Compound & Case & Method & Result \\
\hline
precursor complex for gas-phase formation of W(CH$_3$O)(OH)F$_4$ by addition of WOF$_4$ and CH$_3$OH & spin singlet & ωB97X-D3(BJ) & entropy at 298 K and 1 bar relative to the separated reactants -150.7 J/(mol K); total Hirshfeld charge on the first reactant's atoms -0.29 e \\
the product complex of the gas-phase ligand exchange NbBr5 + Zn(C2H5)2 → Nb(C2H5)Br4 + Zn(C2H5)Br & singlet & ωB97X-D3(BJ) & entropy at 298 K and 1 bar relative to the separated reactants -177.8 J/(mol K); Nb-C distance (additional bond between the two reactants) 2.87 Å; Nb-C Mayer bond order (additional bond between the two reactants) 0.12; Br-Zn distance (additional bond between the two reactants) 2.61 Å; Br-Zn Mayer bond order (additional bond between the two reactants) 0.29; total Hirshfeld charge on the first reactant's atoms -0.07 e \\